We ran r2SCAN+rVV10 on Pb23Sn8NbTe32 (Cm) (remark: the magnetic order is undecided) and found that its magnetic moment is 0.05 Bohr magnetons per atom.